Simulation summary

r²SCAN+rVV10 predicts that Pd(100)/MgGeAs$_2$(110) has a shortest interatomic distance across the interface of 2.39 Å and an interface dipole Δ of 0.645 eV.